First-principles data

| Crystal | Space group | Theory | V/N [A^3/atom] |
|---|---|---|---|
| Y2TaNbO8 | P2 | PBE | 12.5 |